Computed values

a monolayer of SiS isostructural with SnS (relaxed from a polar initial structure) was studied in HSE06 on r²SCAN+rVV10 geometries (remark: not checked against measurements; another form is lower than the polar one), where its VBM at Γ relative to the vacuum level above equals -5.786 eV and its conduction band minimum at 0.83 of the way along Γ–Y relative to the top vacuum level equals -3.693 eV.

The reaction SiH3* → SiH2* + H* (decomposition of an adsorbed fragment; the group's H moves to a surface Ga atom that is three or more bonds from its site, and its Si atom bonds to a surface N atom that is two bonds from its site) at two bonded surface atoms (Ga-H and N-SiH3) on otherwise adsorbate-free GaN(10-10) surface (A = 1.32 nm² per surface cell) was studied in rev-vdW-DF2//r²SCAN+rVV10 (remark: r2SCAN+rVV10 missed its lab check on barriers), where its Ea equals 1.21 eV and its reverse activation barrier Ea(rev) equals 0.60 eV.

Within r²SCAN ΔSCF on r²SCAN+rVV10 geometries, a Hf atom (bonded to 4 O, and to Ru of the surface) of intact adsorbed Hf(OEt)4 on Ru(0001) (clean surface) (coverage 0.63 × 10¹⁴ cm⁻²) (remark: its lab check passed, but had no case like this; its calibration, in a metal, may not carry over; less sure for a transition metal in a compound) is found to have an EB(Hf 4f7/2) (EF = 0, calibrated to one experimental line) of 15.23 eV.

Within r²SCAN with a full core hole, an O atom (neighbours Ga at 1.81 Å (which has 4 O), Ga at 1.85 Å (4 O), In at 2.08 Å (5 O)) in low-density non-crystalline InGaZnO4 (mass density 5.24 g/cm³) (melt-quench model no. 5, without defects, 1 eV smearing, energy calibration from the experimental ZnO peak position) (remark: such values missed their lab check; a learned potential made the glass) is found to have an O K-edge absorption onset at a cross section of 0.25 Mb of 532.68 eV, an intensity-weighted mean energy of the O K-edge absorption (528–548 eV) of 538.75 eV, a X-ray absorption peak energy Ep (O K edge, 1st of 3 peaks) of 534.5 eV, an energy position of oxygen K-edge XANES peak 2 of 3 of 537.8 eV and an E_peak (O K-edge absorption, peak 3 of 3) of 543.3 eV.

The Si-Sn pair (Si(Hf)–Sn(Hf)) in monoclinic hafnium dioxide (charge +1, spin 1/2, about C1 symmetry, nucleus: Sn with 6 O at 1.99 to 2.11 Å, part of the defect, 4.86 Å from the atom with the most spin) was studied in HSE06 (remark: the isotropic part lacks core polarization), where its ¹¹⁹Sn isotropic hyperfine parameter equals 3.02 MHz and its A_dip(¹¹⁹Sn) (A∥ = A_iso + 2A_dip) equals -0.25 MHz.

One impact of a neutral 5 eV H atom on WS2 in the monolayer limit (normal incidence, impact parameter 0.49 Å to a topmost S and 1.42 Å to W at 1.6 Å below the top, T = 0 K, at maximum force on the projectile) was studied in r²SCAN+rVV10 on r²SCAN geometries (remark: not checked against measurements; one trajectory, not a mean), where its potential energy referenced to the undisturbed surface and a distant projectile equals 3.50 eV.

thermal atomic layer deposition of Ni on Ni(111) using Ni(CH2CHCH2)2, HI and H2, pulsed in that order (doses: 10 Pa for 2 s then 100 Pa for 10 s then 100 Pa for 10 s, with 5 s purges) was studied in a mean-field microkinetic model on optB88-vdW//rev-vdW-DF2 (worse than guessing on published processes) (remark: this model missed its lab check; the model has no sink for the precursor's carbon, so any that stays limits growth; unlimited, CVD-like growth from an endless supply of gas, with solid C favoured), where its net growth per cycle of nickel at a deposition temperature of 300 °C equals 18 atoms/nm² and its net growth per cycle of nickel at a deposition temperature of 400 °C equals 65 atoms/nm².

Ag_Ti in TiSi(210) (Si/Ti-terminated, site depth 5.1 Å) (b < c < a setting) was studied in BEEF-vdW on rescaled rev-vdW-DF2 geometries (remark: the same calculation in rev-vdW-DF2 missed its lab check on pure metals), where its Ag_Ti defect formation energy with chemical potentials from solid Ag and solid Ti equals 3.39 eV.

The H-O pair (H(i)–O(i)) in cubic yttrium(III) oxide in Ia-3 (charge -1, C1 symmetry, atom: the defect's H, with 1 O and 3 Y as neighbours) was studied in r²SCAN, where its largest wavenumber from the one-atom partial Hessian (rest of the lattice frozen) equals 2675 cm-1, its single-atom vibrational frequency along the axis of intermediate stiffness with all other atoms frozen equals 1679 cm-1 and its lowest principal Einstein frequency of the atom with the rest of the lattice held fixed equals 715 cm-1.

An In atom (bonded to 5 O; 2.99 Å from the defect) at an O vacancy holding two H (charge +2; as one H on metal and a hydroxyl; the missing O was bonded to 2 In and 2 Ga; nearest metals Ga at 2.0 Å, In at 2.3 Å, Ga at 2.3 Å, In at 3.0 Å and In at 3.3 Å) in amorphous In-Ga mixed oxide with a molar In-to-Ga ratio of 1:1 was studied in r²SCAN (remark: such values missed their lab check, which had only other elements; a learned potential made the glass; the sign means little, as η is near 1), where its ¹¹⁵In quadrupolar coupling constant C_Q equals 242 MHz and its quadrupolar asymmetry equals 0.98.

Within r²SCAN+rVV10, the reaction Zn-O + HF → Zn-F + H-O of one molecule with one Zn-O bond in a-Zn2SiO4 (at one representative 2.05 Å Zn–O bond, attacked Zn coordinated by 4 O, leaving O by 1 Si and 2 Zn at 104° and 116° to that bond) (remark: this method missed its lab check on reaction energies; a learned potential made the glass; other bonds change too; the search is unsure in glasses with a metal) is found to have a ΔEr with respect to the isolated gas molecule and the empty glass host (exothermic if < 0) of 0.64 eV.

The Ge-Li pair (Ge(Si)–Li(i)) in alpha-quartz silicon dioxide (charge 0, spin 1/2, about C1 symmetry, nucleus: O with 2 Si at 1.61 Å, 3.35 Å from the atom with the most spin) was studied in r²SCAN on HSE06 geometries (remark: this charge is never the stable one), where its nuclear quadrupole coupling constant of ¹⁷O equals -5.24 MHz and its spin density integrated over the atom's Voronoi cell equals 0.031 electrons.

Within LDA on r²SCAN+rVV10 geometries, an MFM capacitor at 0 V (ferroelectric: tetragonal P4mm BaTiO3 (001), both electrodes: Pt (001)) (17 cation planes thick, ending in TiO2, fcc Pt strained to fit the film, abrupt single-domain model, with Sn in place of all the outermost cations at its top interface, polarized toward the top interface, reached by spontaneous reversal from the opposite polarity) (remark: not checked against measurements) is found to have an out-of-plane electric field Ez inside the film (negative if antiparallel to P) of 2.9 MV/cm.

Mg on Al's site next to interstitial H in wurtzite AlN in P63mc (charge -1, spin 1/2, about Cs symmetry, nucleus: N with 3 Al at 1.84 to 1.87 Å, 1 Mg at 2.04 Å and 1 H at 2.07 Å, 2.07 Å from the atom with the most spin, mean of 2 alike) was studied in r²SCAN on HSE06 geometries (remark: this charge is never the stable one), where its quadrupolar coupling constant CQ for nitrogen-14 equals -0.70 MHz and its spin density integrated over the atom's Voronoi cell equals 0.096 electrons.

A Zn atom (bonded to 4 O; 2.73 Å from the defect) at interstitial H (charge +1; as a hydroxyl; nearest metals In at 2.6 Å, Zn at 2.7 Å, In at 2.8 Å, In at 2.8 Å and Ga at 2.9 Å) in amorphous In-Ga-Zn oxide (In:Ga:Zn = 5:1:6) was studied in LAK on r²SCAN geometries (remark: such values missed their lab check; a learned potential made the glass), where its ⁶⁷Zn NQCC (C_Q) equals -19.9 MHz.

Within r²SCAN, B bound to a monovacancy in tantalum metal (Ta) in Im-3m (B coordinated by 9 Ta, vacancy formation energy included, B from B2H6 releasing H2) (remark: not checked against measurements) is found to have a solution energy E_sol excluding zero-point energy of 1.96 eV and a dissolution energy including zero-point vibrational energy of 1.56 eV.

Cd(i) diffusion in Nb4N3 in I4/mmm was studied in optB86b-vdW on r²SCAN geometries (remark: not checked against measurements), where its activation energy for migration within the (001) plane equals 3.20 eV, its Em (3D), upper bound equals 4.17 eV and its dissolution energy of Cd at the rate-limiting saddle point (reference: bulk cadmium) equals 9.90 eV.

A Pd interstitial defect in trigonal yttrium oxide fluoride was studied in r²SCAN (remark: the spin is unsure; a lower state may be missing), where its on-site magnetic moment of Pd in the +1 charge state, integrated over the PAW sphere equals 0.75 μ_B.

The band of the rock of NH2 bonded to Si (mixed with the motion of the slab's own bonds; Si-N stretch of NH2 bonded to Si; the lower in wavenumber of 2 such; 4 modes per cell) at the reacting site before the step N-H* + HfCl4 → N-HfCl3* + HCl on a-Si3N4 surface (4.3 NH2 nm⁻², 4.3 NH nm⁻²) (in-plane cell area of 1.2 nm²) was studied in rev-vdW-DF2 (remark: not checked against measurements; one small patch, and a learned potential made the glass), where its IR intensity per cell with the field normal to the surface equals 33 km/mol.

Within harmonic transition-state theory on optB88-vdW//rev-vdW-DF2, the reaction Cu(P(CH3)3)(acac)* + H* → Cu(P(CH3)3)* + Hacac* on Al-terminated θ-CuAl2(001) precovered with 16.4 H per nm² (1.83 nm² cell, Hacac: acetylacetone (enol), acac: acetylacetonate) (remark: the same calculation in rev-vdW-DF2 missed its lab check on clean surfaces' barriers; the surface itself rearranges; a bond is so stretched that an adsorbate may be little more than its pieces; the layer rearranges into a higher form than its reference, and a lower one may exist; an adsorbed state may be short-lived; it may split as it lands; the barrier may be far too high, as the path may not begin at the reactant's lowest pose; may include a further rebuilding of the surface; only an estimate, as no saddle converged; may be too fast, as any rise to the separated fragments isn't counted) is found to have a log10 k_fwd (s⁻¹ per site, unit coverages) at 200 °C of -10.0, a log10 k_fwd (s⁻¹ per site, unit coverages) at 300 °C of -5.9 and a log10 k_fwd (s⁻¹ per site, unit coverages) at 400 °C of -2.9.

Within HSE06 (relaxed in HSE06), a-Ga2O3 with interstitial Cl (Fermi level at the conduction band edge, relative to ½Cl2) (remark: a learned potential made the glass; not checked against measurements) is found to have a std. dev. of formation energy over sites, q = -1 of 0.36 eV.

Within DD-r²SCAN, the Sr-vacancy pair (Sr(Hf)–V(O)) in hafnium zirconate (HfZrO4) in Pc (ordered phase of the alloy, minimum-energy defect configuration at each q) (remark: not checked against measurements) is found to have a lowest principal value of the force dipole tensor at defect charge q = 0 (positive when it dilates the crystal) of 9.7 eV, a median of the three elastic dipole tensor eigenvalues for the defect with charge 0 (positive when the crystal tends to expand) of 11.9 eV and a maximum eigenvalue of the elastic dipole tensor Pij for q = 0 (positive = expansive) of 16.6 eV.

MgZnO2, Pmc2₁ phase, with 12.5% of Zn replaced by Si (2.6 × 10^21 cm^-3) (ordered alloy, periodic neutral dopants, undoped r2SCAN lattice parameters, site sym. m, w/o SOC) was studied in r²SCAN (remark: not checked against measurements; the host is distorted throughout the cell; the conduction band edge is ill-defined), where its E(lowest split CBM level, doped) − E_CBM(undoped) equals -1.041 eV, its unfolding weight of the lowest-energy CBM sublevel equals 52 %, its doping-induced shift of the second-lowest level of the split conduction band edge equals 1.372 eV and its spectral weight of the second-lowest level formed by splitting of the conduction band edge Ec equals 36 %.

Within r²SCAN, an extra Rh atom in amorphous ZrSiO4 (charge -1, mean over cells' lowest sites) (remark: a learned potential made the glass) is found to have a Bader effective charge of Rh, positive for electron loss of -0.12 e and a total magnetic moment of 0.0 μ_B.